Calculated properties

## tetragonal CrNa3O4 (space group I-42m, No. 121)
hybrid DFT (HSE06) results
largest local magnetic moment (spin contribution): 0.981 μ_B

## Sc4RhCo2Hg (space group R-3m), +2.4% biaxial strain in the (0001) plane, other dimensions held
HSE12 results
calculated VBM–CBM gap: 0.00 eV